{"compound": "InP(110)/Sb interface", "method": "DFT (r2SCAN)", "interface energy [J/m^2]": 0.66}
{"compound": "R-3m RbErO2(10-14) on P2/c GdTaO4(010)", "method": "r2SCAN+rVV10 with HSE06 band edges", "remark": "4f levels left out", "valence band step from GdTaO4 to RbErO2 [eV]": 1.47, "conduction band step from GdTaO4 to RbErO2 [eV]": 0.95}
{"compound": "amorphous Zr0.6Sc0.4O1.8/InAs", "method": "DFT (r2SCAN)", "remark": "a learned potential made the glass; this method failed its lab check", "gate dielectric density [g/cc]": 4.486, "optical permittivity of the dielectric": 4.206}
{"compound": "Ge(111)/Au5Sn interface", "method": "DFT (r2SCAN)", "interface energy [J/m^2]": 0.25}